| crystal | symmetry | system | theory | remark | result |
|---|---|---|---|---|---|
| amorphous In-Ga-Zn oxide (In:Ga:Zn = 2:3:1) | - | O atom (neighbours Ga at 1.94 Å (which has 6 O), Ga at 1.97 Å (5 O), In at 2.06 Å (5 O); 2.81 Å from the defect) at an O vacancy (charge 0; the missing O was bonded to 2 In and 1 Ga; nearest metals In at 2.2 Å, In at 2.3 Å, Ga at 2.9 Å, In at 3.0 Å and Zn at 3.4 Å) | r²SCAN with half a core hole | such values missed their lab check; a learned potential made the glass; it may ionize in a larger cell | O K-edge absorption onset shift relative to the same atom without the defect -1.14 eV; ΔE_centroid (O K-edge XAS, relative to the same atom without the defect) -0.33 eV |
| clean GaAs(110) surface | - | surface As atom (bonded to 3 Ga, and to Al of the adsorbate; 0.1 Å below the adsorbate-free surface's top heavy atom; one of 2 alike) beside the adsorbed product of the step AlMe3 → AlMe2* + Me*, coverage 0.74 × 10¹⁴ cm⁻² | PBEsol ΔSCF on r²SCAN+rVV10 geometries | its lab check passed, but had no case like this; the product may have lower forms | As 3d5/2 CLS relative to the substrate component -0.07 eV |
| polar Pca2₁ ZrO2 with cation-site fractions of 6.25% Ca and 12.5% Ta | - | cell and ions relaxed to zero stress, single Zr26Ta4Ca2O64 SQS cell | r²SCAN+rVV10 | not checked against measurements | Hill average of the bulk modulus, K_H 203 GPa; shear modulus (Voigt–Reuss–Hill average) 100 GPa |
| amorphous In-Ga-O with In:Ga = 1:5 | - | nearest metal to an H on metal at an O vacancy holding two H (charge 0) | r²SCAN ΔSCF | not checked against measurements; a learned potential made the glass; some sites include a lasting rearrangement of the glass | mean Ga 2p core-level binding-energy shift over 16 Ga sites (relative to the Ga mean in the defect-free film) -0.27 eV; lowest Ga 2p binding energy shift among 16 Ga sites with respect to the Ga average in the defect-free film -0.85 eV; maximum ΔE_B(Ga 2p) over 16 Ga-occupied sites, referenced to the mean for Ga in the defect-free film 0.27 eV; 1σ scatter in ΔE_B(Ga 2p) over 16 sites where the atom is Ga 0.34 eV; Ga 2p core-level binding energy shift relative to the Ga average in the defect-free film, averaged over the 5 sites bonded to 3 O and 1 H -0.15 eV; Ga 2p core-level binding energy shift relative to the Ga average in the defect-free film, averaged over the 10 sites bonded to 4 O and 1 H -0.32 eV |
| hexagonal Re | P63/mmc | Y impurity | optB86b-vdW on r²SCAN geometries | the same calculation in r2SCAN missed its lab check on differences between solutes; may not be converged with the cell's size; this route is in doubt | Q_vac (equilibrium, from the most stable site) 4.14 eV |
| reaction Ir(MeCp)(cod)* + O* → Ir(cyclo[CCH2CH2CHCHCH2CH2CH])(MeCp)* + OH* on Ir(111) precovered with 5.0 O per nm² | - | 1.61 nm² cell, cod: 1,5-cyclooctadiene | harmonic transition-state theory on rev-vdW-DF2 | this method missed its lab check on clean surfaces' barriers; may be too fast, as any rise to the separated fragments isn't counted | log10 of the forward rate coefficient in s⁻¹ per surface site at 200 °C, for unit coverages of the reactants 3.0; log10 of the forward rate coefficient in s⁻¹ per surface site at 300 °C, for unit coverages of the reactants 4.8; log10 of the forward rate coefficient in s⁻¹ per surface site at 400 °C, for unit coverages of the reactants 6.1 |
| a shorted capacitor of polar (Pca21) Hf0.5Zr0.5O2 (001) between Ti-ended TiN(111) electrodes | - | 8 cation planes thick, ordered alloy, rock-salt TiN strained to fit the film, abrupt single-domain model, polarization counted from cubic fluorite, with La in place of all the outermost cations and 1/2 O removed for each outermost cation at its top interface | PBEsol with a finer k-mesh on r²SCAN+rVV10 geometries | not checked against measurements | ΔE (P_up state minus P_down state) -0.23 J/m2 |
| a-Y2Si2O7 | - | reaction Si-O + HF → Si-F + H-O of one molecule with one Si-O bond, one site chosen for a low-lying TS, bond length 1.61 Å, attacked Si neighbors: 4 O, leaving O neighbors: 1 Si + 2 Y, angles to the bond: 88°, 141° | r²SCAN+rVV10 | a learned potential made the glass; other bonds change too; the molecule splits at another bond first; the attacked bond doesn't fully break | change in zero-point energy on reaction (from the free molecule and the empty glass) 0.12 eV |
| uncovered Co(0001) surface | - | reaction Ti(NMe2)3* → Ti(NMe2)2* + NMe2* (further dissociation; following Ti(NMe2)4 → Ti(NMe2)3* + NMe2*; the grafted Ti is bonded to three Co of the surface), cell cross-section 0.84 nm² parallel to the surface | RPBE//r²SCAN+rVV10 | not checked against measurements | activation barrier 1.65 eV; activation energy of the reverse reaction 0.25 eV |
| hexagonal Ti2AlC | P63/mmc | V_C–F complex, F adjacent to 6 Ti, relative to the defect-free crystal and gas-phase F2, pure C as reservoir for the removed C | r2SCAN meta-GGA | not checked against measurements | heat of solution without zero-point correction -1.26 eV; ZPE-corrected solution energy -1.23 eV |
| baddeleyite (ZrO2) | - | defect pair of a Ge-for-Zr substitution and a Ti-for-Zr substitution (Ge(Zr)–Ti(Zr)), charge +1, spin 1/2, about C1 symmetry, nucleus: O with 1 Ge at 1.88 Å, 2 Zr at 2.26 to 2.77 Å and 1 Ti at 2.44 Å, 2.3 Å from the atom with the most spin | r²SCAN on HSE06 geometries | a lower, rearranged state exists | quadrupolar coupling constant χ of oxygen-17 5.50 MHz; spin density integrated over the atom's Voronoi cell 0.260 electrons |
| non-crystalline InGaZnO4 formed by cooling at 270 kelvin per picosecond | - | O atom (neighbours Ga at 1.84 Å (which has 4 O), Ga at 1.91 Å (4 O), Zn at 2.00 Å (4 O); 3.77 Å from the defect) at an O vacancy holding one H (charge 0; as H on metal; the missing O was bonded to 1 In, 1 Ga and 1 Zn; nearest metals Ga at 1.3 Å, Zn at 2.2 Å, In at 2.3 Å, In at 3.1 Å and Ga at 3.5 Å) | HSE06 on r²SCAN geometries | a learned potential made the glass; it may ionize in a larger cell; this form is never the stable one in HSE06 | atomic s spin population ρ_s in the PAW sphere 0.005 electrons; p component of the local spin magnetization in the PAW sphere 0.026 electrons |
| the aqueous cleavage of the Hf-N bond of HfF3-NHHf(OH)3 (a cluster model of the oxidised surface of a nitride of Hf) by HCl | - | 3 further explicit waters, etchant at 1 mol/L, its parts already together, a path on which the metal first binds the new group | ωB97M-V/SMD//B3LYP-D4 | this method missed its lab check; the metal has fewer neighbors than in many solids, so may react far more easily than its film; the metal may hold too few waters; ωB97M-V's barriers on metals are below measured ones; forms with a further bridge, which can be much lower, were left out | gas-phase electronic energy term in the Gibbs free energy barrier ΔG‡ at 25 °C 66.1 kJ/mol; implicit-solvent correction to the activation free energy at 25 °C 7.7 kJ/mol; ZPE contribution to ΔG‡ at 25 °C -6.3 kJ/mol; thermal enthalpy component of the free energy barrier at 25 °C 0.5 kJ/mol; -TΔS term in the Gibbs free energy barrier at 25 °C -1.5 kJ/mol |
| zinc-blende GaP | - | Mo-for-Ga substitution (Mo(Ga)), energetically preferred configuration in each charge state | r2SCAN meta-GGA | not checked against measurements | relaxation volume for q = +1, E_F at the VBM 4.7 Å³; ΔV_rel (q = +1, E_F = E_C) 1.6 Å³; dE_f/dε_∥ ((001) biaxial strain, tension positive, charge state +1, E_F = E_VBM) -29 meV/%; slope of defect formation energy vs. tensile strain, uniaxial stress along [110], charge +1, Fermi level at the valence band edge -14 meV/% |
| Ni_W–V_Se complex in free-standing monolayer 2H-WSe2 | - | - | r²SCAN+rVV10 with spin–orbit coupling | such values missed their lab check | (-1/-2) level relative to the valence band maximum 1.89 eV; (-1/-2) level's depth below the conduction band minimum -0.48 eV; (-1/-2) charge transition level relative to the vacuum level -3.20 eV |
| IrO2 | P42/mnm | La migration by the vacancy mechanism, on Ir's site, paired with a vacancy of Ir | optB86b-vdW on r²SCAN geometries | the same calculation in r2SCAN missed its lab check; a structure wasn't relaxed in its final electronic state | Q at fixed vacancy concentration 3.33 eV |
| third transition state in the aqueous cleavage of the Si-N bond of Si(OSiH3)2(NH2)-NHSiH3 (a cluster model of silicon oxynitride) by H2PO4⁻ | - | 3 further explicit waters, etchant at 1 mol/L, associative path; at this point: Si-N breaks | B3LYP-D4/C-PCM | - | silicon–nitrogen separation along the bond to the leaving group 2.590 Å; imaginary-mode frequency ν_i (magnitude) 124 cm^-1 |
| regular Si-Si bond with an added N atom near the SiO2/Si(001) interface | - | in the amorphous SiO2, 0.2 Å away from interface 2 | TASK | one site in one model; its rebonding leaves an atom further out short of a bond; the same calculation in HSE06 missed its lab check | E(0/-1) − E_V, with E_V of Si 0.89 eV |
| the reaction Ti(C6H6)2* → Ti(C6H6)* + C6H6* on Si/Ti-terminated C54-TiSi2(131) (axes a < b < c) | - | - | r²SCAN+rVV10//rev-vdW-DF2 | the same calculation in rev-vdW-DF2 missed its lab check; the saddle is mainly another motion than the bond's breaking | energy barrier for the surface reaction from the adsorbed initial state 0.59 eV; apparent activation energy relative to the gas-phase reactant -0.90 eV |
| sixfold-coordinated site on GaF3(01-12) | - | reaction Ga* + 3 F* + 3 SiBr4(g) → Ga vacancy + GaBr3(g) + 3 SiFBr3(g) at a top Ga atom (originally bonded to 6 F), simulation cell with a 2.01 nm² cross-section parallel to the surface | HSE06-D3(BJ)//r²SCAN+rVV10 | r2SCAN+rVV10 missed its lab check on which materials etch | overall reaction energy per removed atom 1.08 eV |
| amorphous In-Ga-Zn-O (In:Ga:Zn = 5:1:3) | - | O atom (bonded to 1 In, 1 Ga and 1 Zn; 2.64 Å from the defect) at an O vacancy (charge 0; the missing O was bonded to 1 In, 1 Ga and 1 Zn; nearest metals Ga at 1.4 Å, Zn at 1.6 Å, In at 2.1 Å, Zn at 3.3 Å and Zn at 3.4 Å) | LAK on r²SCAN geometries | such values missed their lab check; a learned potential made the glass | C_Q (e²qQ/h) of ¹⁷O 3.74 MHz |
| hydroxylated ZnO(10-10) surface of wurtzite with 3.0 terminal OH, 3.0 bridging OH and 3.0 H2O molecules per nm² | - | Si atom (in Cl5Si2; bonded to 3 Cl and Si) of the adsorbed product of the step O-H* + Si2Cl6 → O-Si(SiCl3)Cl2* + HCl (SiCl3 = trichlorosilyl), coverage 0.75 × 10¹⁴ cm⁻² | r²SCAN on r²SCAN+rVV10 geometries | the product may have lower forms | net Bader charge of the silicon atom in the ground state 1.99 e; Si Bader charge (core-hole state, incl. hole charge) 1.34 e; adsorbate Bader electron gain in the core-hole state (overstates charge transfer) 0.12 |
| cubic ordered Ga0.875Al0.125As | F-43m | Bi-for-Ga substitution (Bi(Ga)), ordered alloy, Wyckoff position 4a, coordinated by 4 As at an average distance of 2.46 Å | G0W0@r²SCAN + r²SCAN relaxation energies | spin-orbit coupling matters here, and is left out; not converged with the cell's size; not checked against measurements | (+1/0) level relative to the valence band maximum 0.89 eV |
| zinc-blende AlAs | - | Mn-for-Al substitution (Mn(Al)), energetically preferred configuration in each charge state | r2SCAN meta-GGA | not checked against measurements | (+1/0) level relative to the valence band maximum 0.03 eV; linear pressure coefficient of ε(+1/0) − E_VBM 5 meV/GPa; pressure coefficient of E_C − ε(+1/0) -25 meV/GPa |